DFT results

BaAg2MgV2O8 in P-3, Al on Mg's site; r2SCAN with HSE06 band edges (remark: further charges may be stable); photoluminescence linewidth at 300 K for recombination of a valence-band hole with the defect in charge state 0 0.62 eV